Simulation summary

hexagonal Li2O2 (P63/mmc); an optimally tuned hybrid (PBE-based); calculated excess of the least direct gap over the band gap, by the optimally tuned hybrid: 0.00 eV; tuned share of exact exchange at short range: 42.7 %; spread of the Wannier function that it's tuned on: 1.66 Å²
La3MoSi6O18 (P3); r2SCAN (remark: the magnetic order is undecided); largest atomic moment: 1.73 μB; magnetisation: 0.09 T; lead of parallel spins over the best other order: 0.0 meV per magnetic atom
Mg8Hg3ReS12 (P1); HSE06; calculated band gap: 1.4 eV
SrPdBi2 (P4/nmm); r2SCAN+rVV10; formation energy: -0.6 eV per atom
Cu3TiO6 (C2/m); r2SCAN; net magnetic moment: 0.0 μB per atom
VTe2 (C2/m); r2SCAN+rVV10; exfoliation energy: 22.1 meV/Å²; exfoliation energy without the dispersion term: 4.7 meV/Å²
Sr3RhZn3 (C2/m); r2SCAN+rVV10; surface energy of the lowest termination of the easiest face: 0.49 J/m²
byströmite (magnesium antimonate), (110) slab; r2SCAN; surface energy: 1.4 J/m²
Pd5Au2Ga (I4/mmm); r2SCAN; shear modulus: 37 GPa; Young's modulus: 104 GPa
In3Te4 (R-3m); r2SCAN+rVV10; bulk modulus: 26 GPa
Hf4ON (P2_1/c), (11-1) slab; r2SCAN; work function: 3.5 eV
Ba2AuScO4 (P4/mmm); DD-r2SCANH with spin-orbit coupling; excess of the least direct gap over the band gap by DD-r2SCANH: 0.13 eV